DFT results

A neutral Cl vacancy (next to 1 Cu and 1 Pd) in Cs2PdCuCl6 [I4/mmm] (30-atom cell, from the pure elements) was studied in DFT-PBEsol, where its ΔE_f equals 1.4 eV.

Neutral interstitial sulfur in Nb2TiPtS8 [P3m1] (36 atoms per supercell, pure elements as reference) was studied in HSE06+D3(BJ) (remark: doubtful: it includes the strain energy of another functional's geometry), where its ΔE_f equals 1.1 eV.

Within PET-MAD-S 1.6 (machine-learned potential), a neutral zirconium monovacancy (site 2 of 3) in Zr5C3N2 [R-3m] (40 atoms per supercell, pure elements as reference) is found to have a ΔE_f of 6.1 eV.

Within DFT-HSE06, a neutral iridium monovacancy (site 1 of 2) in NiIr5La8 [I-4] (28 atoms per supercell, pure elements as reference) (remark: doubtful: it includes the strain energy of another functional's geometry) is found to have a ΔE_f of 1.0 eV.

Within optB88-vdW, a neutral Zr vacancy (site 1 of 3) in HfZr6N7 [C2/m] (28-atom cell, from the pure elements) (remark: doubtful: it includes the strain energy of another functional's geometry) is found to have a ΔE_f of 2.9 eV.

A neutral zinc monovacancy in Zn3Cu2AuHf3 [P31m] (27 atoms per supercell, pure elements as reference) was studied in DFT-HSE06 (remark: doubtful: it includes the strain energy of another functional's geometry), where its ΔE_f equals 2.1 eV.

Within SOGGA, a neutral S vacancy (next to 6 Sr) in Sr2YS3 [P-3m1] (24-atom cell, from the pure elements) (remark: doubtful: it includes the strain energy of another functional's geometry) is found to have a ΔE_f of 4.6 eV.

A neutral Sb vacancy in CoSb2O6 [P-31m] (27-atom cell, from the pure elements) was studied in DFT-PBEsol (remark: not the ground state), where its ΔE_f equals 6.1 eV.

A neutral aluminum monovacancy (3-fold site) in Al3Co [P-3m1] (36-atom cell, Al-rich growth conditions) was studied in DFT-HSE06 (remark: doubtful: it includes the strain energy of another functional's geometry), where its ΔE_f equals 0.8 eV.

A neutral cobalt monovacancy in Al5Co2Ta [I4/mmm] (40 atoms per supercell, pure elements as reference) was studied in DFT-PBEsol, where its ΔE_f equals 1.4 eV.

Within MS-B86bl, a neutral Ti vacancy (next to 5 Ge, 2 Nb, 5 Si and 2 Ti) in Ti3NbGe5Si3 [P2] (36-atom cell, from the pure elements) (remark: doubtful: it includes the strain energy of another functional's geometry) is found to have a ΔE_f of 3.8 eV.

Neutral titanium on the cobalt site (8-fold site) in Al3Co4Ti2 [P-3m1] (36 atoms per supercell, pure elements as reference) was studied in DFT (LDA) (remark: doubtful: it includes the strain energy of another functional's geometry), where its ΔE_f equals 1.2 eV.